Computed values

With rev-vdW-DF2, we obtain for GaIn2N2As (P3m1, No. 156) a ΔHf of -0.06 eV per atom.
Calculations on intermetallic CoAl7 (P2/m, No. 10) (on the lattice of AgAl7) with HSEsol+SOC yield a density of states within about 0.2 eV of the Fermi energy of 0.378 states/eV per atom.